Task: estimate the r2SCAN result for CoGa2S4 [I-42m] (at 600 K).
Answer: force from third-order IFCs as % of that from second-order IFCs at classical thermal displacements 25, percentage contribution of four-phonon processes to the scattering of heat-carrying phonons 12 and percentage of lattice thermal conductivity from wave-like tunnelling 2

Q: What does r2SCAN give for LuNbO4 [C2/m]?
A: The F$_{vib}$(50 K) is 65 meV/atom, the F$_{vib}$(100 K) is 63 meV/atom, the F$_{vib}$(200 K) is 53 meV/atom, the F$_{vib}$(298 K) is 35 meV/atom, the F$_{vib}$(600 K) is -56 meV/atom and the F$_{vib}$(1000 K) is -233 meV/atom.